According to DFT-HSE06, orthorhombic ordered Sr0.5Ca0.5NiAgSi2 [C222, no. 21] has a longitudinal wave velocity of the polycrystalline aggregate of 5.415 km s⁻¹, a transverse acoustic velocity vT in polycrystalline form of 2.965 km s⁻¹ and a θD from the mean sound velocity of 377.8 K. According to DFT (LDA), orthorhombic ordered Ga0.5Al0.5BP2 [Amm2, no. 38] has a longitudinal wave velocity of the polycrystalline aggregate of 8.373 km s⁻¹, a transverse acoustic velocity vT in polycrystalline form of 4.950 km s⁻¹ and a θD from the mean sound velocity of 656.4 K. At the DFT-PBEsol level, rhombohedral ordered Pd3Te0.5Se1.5 [R3, no. 146] shows a longitudinal wave velocity of the polycrystalline aggregate of 4.108 km s⁻¹, a transverse acoustic velocity vT in polycrystalline form of 1.962 km s⁻¹ and a θD from the mean sound velocity of 246.5 K. At the DFT-PBEsol level, orthorhombic ordered NbNiSi0.5Ge0.5 [Imma, no. 74] shows a longitudinal wave velocity of the polycrystalline aggregate of 6.462 km s⁻¹, a transverse acoustic velocity vT in polycrystalline form of 3.448 km s⁻¹ and a θD from the mean sound velocity of 479.5 K. According to DFT-PBEsol, monoclinic Ca2SnSeS2 [C2, no. 5] has a longitudinal wave velocity of the polycrystalline aggregate of 5.088 km s⁻¹, a transverse acoustic velocity vT in polycrystalline form of 2.894 km s⁻¹ and a θD from the mean sound velocity of 332.0 K. According to SevenNet-0 (machine-learned potential), cubic AuCu4In [F-43m, no. 216] has a longitudinal wave velocity of the polycrystalline aggregate of 3.740 km s⁻¹, a transverse acoustic velocity vT in polycrystalline form of 1.449 km s⁻¹ and a θD from the mean sound velocity of 201.0 K. According to DFT-PBEsol, tetragonal ordered Mg0.5Zn0.5SiP2 [I-4, no. 82] has a longitudinal wave velocity of the polycrystalline aggregate of 7.020 km s⁻¹, a transverse acoustic velocity vT in polycrystalline form of 3.837 km s⁻¹ and a θD from the mean sound velocity of 471.3 K. At the DFT-PBEsol level, orthorhombic LuCu4Ga [Cmmm, no. 65] shows a longitudinal wave velocity of the polycrystalline aggregate of 4.617 km s⁻¹, a transverse acoustic velocity vT in polycrystalline form of 2.441 km s⁻¹ and a θD from the mean sound velocity of 334.3 K. At the MACE-MPA-0 (machine-learned potential) level, cubic HfRuCoZn [F-43m, no. 216] shows a longitudinal wave velocity of the polycrystalline aggregate of 4.861 km s⁻¹, a transverse acoustic velocity vT in polycrystalline form of 2.456 km s⁻¹ and a θD from the mean sound velocity of 335.3 K. According to SevenNet-0 (machine-learned potential), cubic Na3SeO4F [P-43m, no. 215] has a longitudinal wave velocity of the polycrystalline aggregate of 4.372 km s⁻¹, a transverse acoustic velocity vT in polycrystalline form of 2.095 km s⁻¹ and a θD from the mean sound velocity of 287.0 K. At the DFT-PBEsol level, BaSrPb [F-43m] shows a longitudinal wave velocity of the polycrystalline aggregate of 2.645 km s⁻¹, a transverse acoustic velocity vT in polycrystalline form of 1.440 km s⁻¹ and a θD from the mean sound velocity of 133.7 K. At the DFT-r2SCAN level, monoclinic SnPbGeTe3 [Cc, no. 9] shows a longitudinal wave velocity of the polycrystalline aggregate of 2.798 km s⁻¹, a transverse acoustic velocity vT in polycrystalline form of 1.623 km s⁻¹ and a θD from the mean sound velocity of 167.8 K. At the DFT-PBEsol level, monoclinic ordered Ba2Mg1.5Zn0.5Al [Cm, no. 8] shows a longitudinal wave velocity of the polycrystalline aggregate of 3.192 km s⁻¹, a transverse acoustic velocity vT in polycrystalline form of 1.763 km s⁻¹ and a θD from the mean sound velocity of 183.9 K. At the DFT-PBEsol level, Nb5Ge [Cmmm] shows a longitudinal wave velocity of the polycrystalline aggregate of 5.147 km s⁻¹, a transverse acoustic velocity vT in polycrystalline form of 2.038 km s⁻¹ and a θD from the mean sound velocity of 267.3 K. According to PET-OMat-S (machine-learned potential), cubic TiWNiAl [F-43m, no. 216] has a longitudinal wave velocity of the polycrystalline aggregate of 4.875 km s⁻¹, a transverse acoustic velocity vT in polycrystalline form of 2.155 km s⁻¹ and a θD from the mean sound velocity of 297.3 K. According to DFT-PBEsol, Cd2MgHg2ZnS6 [Cm] has a longitudinal wave velocity of the polycrystalline aggregate of 4.026 km s⁻¹, a transverse acoustic velocity vT in polycrystalline form of 1.860 km s⁻¹ and a θD from the mean sound velocity of 217.6 K. At the MACE-MPA-0 (machine-learned potential) level, cubic VRuAgZn [F-43m, no. 216] (remark: doubtful: the cell is unstable against strain in DFT) shows a longitudinal wave velocity of the polycrystalline aggregate of 4.391 km s⁻¹, a transverse acoustic velocity vT in polycrystalline form of 1.454 km s⁻¹ and a θD from the mean sound velocity of 201.8 K. At the optB88-vdW level, orthorhombic ordered Al0.5Ga0.5Sb0.75P0.25 [Cmm2, no. 35] shows a longitudinal wave velocity of the polycrystalline aggregate of 4.636 km s⁻¹, a transverse acoustic velocity vT in polycrystalline form of 2.701 km s⁻¹ and a θD from the mean sound velocity of 294.7 K. According to MACE-MPA-0 (machine-learned potential), cubic Y3ScO [Pm-3m, no. 221] has a longitudinal wave velocity of the polycrystalline aggregate of 5.231 km s⁻¹, a transverse acoustic velocity vT in polycrystalline form of 3.090 km s⁻¹ and a θD from the mean sound velocity of 356.1 K. At the PET-OMAD-S (machine-learned potential) level, Rh7Pt [Fm-3m] shows a longitudinal wave velocity of the polycrystalline aggregate of 6.053 km s⁻¹, a transverse acoustic velocity vT in polycrystalline form of 3.497 km s⁻¹ and a θD from the mean sound velocity of 483.5 K. At the PET-OMat-S (machine-learned potential) level, cubic HfTiMoPd [F-43m, no. 216] shows a longitudinal wave velocity of the polycrystalline aggregate of 4.831 km s⁻¹, a transverse acoustic velocity vT in polycrystalline form of 2.451 km s⁻¹ and a θD from the mean sound velocity of 318.9 K. According to DFT-PBEsol, orthorhombic Eu2PdPtGe6 [Amm2, no. 38] has a longitudinal wave velocity of the polycrystalline aggregate of 3.951 km s⁻¹, a transverse acoustic velocity vT in polycrystalline form of 1.946 km s⁻¹ and a θD from the mean sound velocity of 241.3 K. At the DFT-HSE06 level, tetragonal ordered Ta4AlSi0.5Ge0.5 [P422, no. 89] shows a longitudinal wave velocity of the polycrystalline aggregate of 5.327 km s⁻¹, a transverse acoustic velocity vT in polycrystalline form of 3.072 km s⁻¹ and a θD from the mean sound velocity of 397.6 K. At the PET-OMat-S (machine-learned potential) level, cubic SnCoGe [F-43m, no. 216] shows a longitudinal wave velocity of the polycrystalline aggregate of 4.295 km s⁻¹, a transverse acoustic velocity vT in polycrystalline form of 2.004 km s⁻¹ and a θD from the mean sound velocity of 259.0 K.